Calculated properties

Ni7RuSi12 [C222] was studied in MACE-MPA-0 (machine-learned potential) (remark: doubtful: the cell and its end members may not have kept one structure), where its energy of mixing from Ru2Si3 and Ni2Si3 in the P-4c2 structure equals 6.731 meV/atom.

The (001) surface plane of orthorhombic bismuth manganite (8.1 Å thin film) was studied in r2SCAN+rVV10, where its magnetic moment equals 0.80 μB per atom.

The (10-10) surface plane of rhombohedral Bi$_2$AsTe [R-3m, #166] (3.9 Å thin film) was studied in r2SCAN+SOC, where its work function equals 4.71 eV.

Within optB88-vdW, a (11-20) thin film of InGaTe (~8 Å thick) is found to have a work function of 3.96 eV.